Simulation summary

Nb2VAl3 [C2/m, monoclinic] by HSE (remark: doubtful: the cell and its end members may not have kept one structure) => VAl–NbAl mixing energy (Cmmm endmembers as reference) 2.548 meV/atom